Q: What does HSE06 hybrid DFT give for Sr2RhAgC (P4/mmm, No. 123)?
A: The computed energy band gap is 0.0 eV.

Task: estimate the r2SCAN+rVV10 result for CuCd2GaSe4 (I-42m, No. 121).
Answer: electron effective mass for density of states calculations 0.081 m₀, N_C (300 K) 5.8e+17 per cm³, ΔE to next CB 2.03 eV, hole effective mass 1.1 m₀, DOS effective mass m*_DOS (holes) 1.8 m₀ and VB effective density of states at 300 K 6e+19 per cm³

Task: estimate the r2SCAN meta-GGA result for SrCu2Au3 (P6/mmm, No. 191).
Answer: E_f -0.4 eV/atom

Q: What does r2SCAN meta-GGA give for Ca3N2 (Pbcn)?
A: The energy above the convex hull is 32 meV/atom, the atomisation energy per atom is 4.09 eV/atom and the ρ is 2.83 g/cm³.
Experimentally, Ca3N2 (α, Ia-3) has a density of 2.67 g/cm³ (X-ray).

Q: What does r2SCAN meta-GGA give for SrAg2Sn2 (I4/mmm)?
A: The zz component of the Sr electric-field-gradient tensor in its principal axis system is 1.33 ×10²¹ V/m², the η_Q(Sr) is 0.00, the Sr NQCC (absolute value) is 9.78 MHz, the highest-frequency Sr NQR line is 1.63 MHz, the zz component of the Ag electric-field-gradient tensor in its principal axis system is -1.13 ×10²¹ V/m² and the η_Q(Ag) is 0.00.

Task: estimate the r2SCAN meta-GGA result for CsRe(CN)3 (Fm-3m).
Answer: avg. Bader charge (Cs) 0.92 e, avg. Bader charge (Re) 1.81 e, avg. Bader charge (C) 0.63 e and avg. Bader charge (N) -1.54 e

Task: estimate the r2SCAN meta-GGA result for orthorhombic Ba2SiO4 (Pnma).
Answer: valence-band separation E_v1 − E_v2 0.00 eV

Q: What does r2SCAN meta-GGA give for La2ScZrPt2 (Ibam)?
A: The Sc NQCC (absolute value) is 11.5 MHz, the highest-frequency Sc NQR line is 2.46 MHz, the zz component of the Zr electric-field-gradient tensor in its principal axis system is 4.84 ×10²¹ V/m², the η_Q(Zr) is 0.10, the Zr NQCC (absolute value) is 20.6 MHz and the highest-frequency Zr NQR line is 6.17 MHz.

Task: estimate the r2SCAN meta-GGA result for RbLiScF5 (C2/c, No. 15).
Answer: 4p orbital population per Rb atom (occupied states) 6.0, band center ε_4p − E_VBM of occupied Rb states -6.25 eV, 3d orbital population per Sc atom (occupied states) 1.0, band center ε_3d − E_VBM of occupied Sc states -1.82 eV, 2p orbital population per F atom (occupied states) 5.7 and band center ε_2p − E_VBM of occupied F states -1.03 eV

Task: estimate the r2SCAN+rVV10 result for PuAuBi2 (P4/nmm).
Answer: shortest Au–Bi distance 2.97 angstrom, shortest Pu–Au distance 3.25 angstrom and smallest bismuth–bismuth separation d_min 3.26 angstrom

Q: What does r2SCAN meta-GGA give for LiTl4AcO8 (R3m, No. 160)?
A: The E_f is -1.4 eV/atom.

Task: estimate the r2SCAN meta-GGA result for La3IrAu2 (C2/m, No. 12).
Answer: bare Drude plasma energy 3.38 eV, minimum unscreened ħω_p over polarizations 3.31 eV, lowest plasmon energy 2.46 eV, width of the transparent region above the plasmon frequency 0.00 eV, Q_LSP (−ε′/ε″) at 633 nm 1.3 and absorptance averaged over the solar spectrum in the opaque limit 39 %